Q: What does r2SCAN+rVV10+SOC give for tetragonal GaY2 (I4/mcm)?
A: The density of states within about 0.2 eV of the Fermi level is 1.306 states/eV per atom.